Computed values

crystal, system, functional, remark, result
gas-phase reaction Rh(acac)(chd) → Rh(acac) + chd, "acac: acetylacetonato, chd: 1,3-cyclohexadiene", CCSD(T)//PBE0-D3(BJ), not checked against measurements; a ground state's spin is unsure, BDE at 298 K 335.0 kJ mol⁻¹
gas-phase reaction Hf(OMe)4(SMe2) → Hf(OMe)4 + Me2S, -, CCSD(T)//PBE0-D3(BJ), not checked against measurements, BDE at 298 K 39.8 kJ mol⁻¹
gas-phase reaction SnMe3(CF3) → SnMe3 + CF3, -, ωB97M-V//PBE0-D3(BJ), -, BDE at 298 K 301.6 kJ mol⁻¹; Gibbs free energy of reaction at 298 K and 1 bar 249 kJ mol⁻¹; Gibbs free energy of reaction at 500 K and 1 bar 212 kJ mol⁻¹; Gibbs free energy of reaction at 700 K and 1 bar 175 kJ mol⁻¹
the gas-phase reaction Ni(dmp)2 → Ni(dmp) + dmp, dmp: 3-dimethylaminopropyl, ωB97M(2)//PBE0-D3(BJ), not checked against measurements; far from the other functionals, BDE at 298 K 371.3 kJ mol⁻¹